DFT results

formula, symmetry, theory, remark, orbital moment m_orb of the most strongly magnetic element [μB]
MnCoPt2, P4/mmm, r²SCAN, not the ground state; doubtful, 0.020